{"compound": "FeSi-type RuGe", "system": "hole carriers", "method": "r²SCAN + SOC", "remark": "The undoped crystal's own electrons and holes change the coefficient by 10 μV/K or more up to 10²⁰ per cm³ at 300 K, up to 10²¹ at 600 K and up to 10²¹ at 900 K, and the second set's often at heavier doping and lower temperature too. Those values, of which some even have their sign reversed, hang on the gap, and on giving electrons and holes the same relaxation time. HSE06 gives these bands a gap of 0.52 eV", "Seebeck coefficient at 600 K (doping 1e+18 per cm³) [μV/K]": -33, "Seebeck coefficient at 600 K (doping 1e+19 per cm³) [μV/K]": -30, "Seebeck coefficient at 600 K (doping 1e+20 per cm³) [μV/K]": -5, "Seebeck coefficient at 600 K (doping 1e+21 per cm³) [μV/K]": 131}